{"compound": "uncharged aqueous species [TaO(C2HO4)(C2O4)(H2O)2]", "system": "pentagonal bipyramidal, singlet, ligand bound by 4 carboxyl O, protonated at carboxyl O; ligand, in any protonation state: oxalate", "method": "ωB97M-V/SMD//B3LYP-D4 with no outer waters", "smallest Wiberg index between tantalum and a coordinated carboxyl oxygen": 0.35, "largest Wiberg bond index between Ta and a carboxyl O of the ligand": 0.56, "Ta–oxo Wiberg bond index": 1.85, "minimum tantalum–water Wiberg bond index": 0.24, "max Wiberg BO for Ta–aqua bonds": 0.39}